Computed values

ωB97X-D3(BJ) run on the transition state of the gas-phase ligand exchange Ti(CH3)2Cp2 + AlH3 → TiH(CH3)2Cp + AlH2Cp, singlet path, step 1 of 2 finished: magnitude of the imaginary frequency = 201 cm-1, Ti-Al distance (additional bond between the two reactants) = 3.23 Å, Ti-Al Mayer bond order (additional bond between the two reactants) = 0.15, H-Al distance (additional bond between the two reactants) = 2.11 Å, H-Al Mayer bond order (additional bond between the two reactants) = 0.12, total Hirshfeld charge on the first reactant's atoms = 0.14 e
ωB97X-D3(BJ) run on transition state of the gas-phase reaction MoCp2 + Si(OOH)(OSiH3)3 → MoH(OOSi(OSiH3)3)Cp2, singlet path; second reactant: a molecular model of a hydroperoxide; surface modeled: silica finished: magnitude of the imaginary frequency = 1197 cm-1, total Hirshfeld charge on the first reactant's atoms = 0.18 e
B3LYP-D4/C-PCM run on TS for Y-O bond breaking by H2O in the Y(OH)F(H2O)-OY(OH)2(H2O) cluster model of Y2O3, in water, 3 further explicit waters, in pure water, hydrolysis; at this point: Y-O breaks finished: magnitude of the imaginary frequency = 120 cm-1
ωB97X-D3(BJ) run on transition state of the gas-phase oxidative addition Ir(acac)(CO)2 + PH3 → IrH(acac)(PH2)(CO)2, singlet path; acac: acetylacetonate finished: magnitude of the imaginary frequency = 250 cm-1, total Hirshfeld charge on the first reactant's atoms = -0.01 e
ωB97X-D3(BJ) run on oxidative addition (OA) saddle point of the gas-phase reaction RhCl(CO) + H2S → RhH(SH)Cl(CO), reaction path with 2S+1 = 1 finished: magnitude of the imaginary frequency = 516 cm-1, total Hirshfeld charge on the first reactant's atoms = 0.04 e
ωB97X-D3(BJ) run on transition state of the gas-phase protolysis Rh(cod)Cp + PH3 → Rh(PH2)(cod) + CpH, singlet path; cod: 1,5-cyclooctadiene finished: magnitude of the imaginary frequency = 1154 cm-1, C-P distance (additional bond between the two reactants) = 3.03 Å, C-P Mayer bond order (additional bond between the two reactants) = 0.12, total Hirshfeld charge on the first reactant's atoms = 0.01 e
ωB97X-D3(BJ) run on saddle point for the gas-phase SiH3N(CH3)2 + TiCl4 → SiH2ClN(CH3)2 + TiHCl3 ligand-exchange reaction, reaction path with 2S+1 = 1 finished: magnitude of the imaginary frequency = 232 cm-1, N-Ti distance (additional bond between the two reactants) = 2.28 Å, N-Ti Mayer bond order (additional bond between the two reactants) = 0.39, Si-Ti distance (additional bond between the two reactants) = 2.72 Å, Si-Ti Mayer bond order (additional bond between the two reactants) = 0.29, total Hirshfeld charge on the first reactant's atoms = 0.17 e
ωB97X-D3(BJ) run on gas-phase protonolysis TS for RhF6 + CH3CH(CH3)OH → Rh(CH3CH(CH3)O)F5 + HF, quartet state finished: magnitude of the imaginary frequency = 89 cm-1, total Hirshfeld charge on the first reactant's atoms = -0.24 e, net spin population on the first reactant's atoms = 2.00
ωB97X-D3(BJ) run on gas-phase protonolysis TS for HfI4 + (CH3)3CNH2 → Hf((CH3)3CNH)I3 + HI, reaction path with 2S+1 = 1 finished: magnitude of the imaginary frequency = 82 cm-1, total Hirshfeld charge on the first reactant's atoms = -0.03 e
ωB97X-D3(BJ) run on gas-phase protonolysis TS for HfCl4 + CH3CH(CH3)OH → Hf(CH3CH(CH3)O)Cl3 + HCl, reaction path with 2S+1 = 1 finished: magnitude of the imaginary frequency = 338 cm-1, total Hirshfeld charge on the first reactant's atoms = -0.05 e
ωB97X-D3(BJ) run on first-order saddle point along the gas-phase silylation pathway from WOCl4 + Si2Cl6 to WO(SiCl3)Cl3 + SiCl4, reaction path with 2S+1 = 1 finished: magnitude of the imaginary frequency = 164 cm-1, W-Cl distance (additional bond between the two reactants) = 2.73 Å, W-Cl Mayer bond order (additional bond between the two reactants) = 0.37, total Hirshfeld charge on the first reactant's atoms = 0.23 e
ωB97X-D3(BJ) run on transition state for the insertion reaction CrO2Cl2 + SiF2 → CrO2(SiClF2)Cl in the gas phase, reaction path with 2S+1 = 1 finished: magnitude of the imaginary frequency = 123 cm-1, total Hirshfeld charge on the first reactant's atoms = 0.06 e
ωB97X-D3(BJ) run on the transition state of the gas-phase oxidative addition Ir(hfac)(CO)2 + Si2H6 → Ir(SiH3)2(hfac)(CO)2, singlet path; hfac: hexafluoroacetylacetonate finished: magnitude of the imaginary frequency = 233 cm-1, total Hirshfeld charge on the first reactant's atoms = 0.09 e
ωB97X-D3(BJ) run on the transition state of the gas-phase protolysis Pt(acac)2 + (CH3)3CNH2 → Pt((CH3)3CNH)(acac) + Hacac, singlet path; Hacac: acetylacetone (enol), acac: acetylacetonate finished: magnitude of the imaginary frequency = 70 cm-1, Pt-H distance (additional bond between the two reactants) = 2.14 Å, Pt-H Mayer bond order (additional bond between the two reactants) = 0.19, total Hirshfeld charge on the first reactant's atoms = 0.16 e
ωB97X-V run on transition state of the gas-phase ligand exchange Ru(acac)2(CO)2 + AlH3 → RuH(acac)(CO)2 + AlH2(acac), singlet path, step 1 of 2; acac: acetylacetonate finished: magnitude of the imaginary frequency = 274 cm-1, total Hirshfeld charge on the first reactant's atoms = 0.28 e
ωB97X-D3(BJ) run on transition state of the gas-phase protolysis Cu(iPr-amd) + HN(CH3)2 → Cu(N(CH3)2) + HiPr-amd, singlet path; HiPr-amd: N,N'-diisopropylacetamidine, iPr-amd: N,N'-diisopropylacetamidinate finished: magnitude of the imaginary frequency = 1254 cm-1, total Hirshfeld charge on the first reactant's atoms = 0.14 e
B3LYP-D4/C-PCM run on transition state in the aqueous cleavage of the Ti-N bond of Ti(NH2)3-NHTi(NH2)3 (a cluster model of a nitrogen-rich nitride of Ti) by water, 3 further explicit waters, in pure water, hydrolysis; at this point: Ti-N breaks finished: magnitude of the imaginary frequency = 52 cm-1
B3LYP-D4/C-PCM run on the first transition state in the aqueous cleavage of the Sc-O bond of Sc(OH)2(H2O)-OSc(OH)2(H2O) (a cluster model of Sc2O3) by HF with H3O⁺, 3 further explicit waters, etchant at 1 mol/L, its parts already together, a path on which the metal first binds the new group; at this point: Sc-F forms finished: magnitude of the imaginary frequency = 92 cm-1, angle between the forming bond and the bond to the leaving group = 86 degrees
B3LYP-D4/C-PCM run on the transition state in the aqueous cleavage of the Hf-N bond of Hf(OH)3-NHHf(OH)3 (a cluster model of the oxidised surface of a nitride of Hf) by OH⁻, 3 further explicit waters, etchant at 1 mol/L, hydrolysis; at this point: Hf-N breaks finished: magnitude of the imaginary frequency = 94 cm-1